With PBEsol+DMFT, we obtain for CsYMnCl6 (space group P-31m) a largest persistent d-electron local moment in the paramagnet of 4.880 μ_B and a largest instantaneous d-electron local moment of 4.892 μ_B.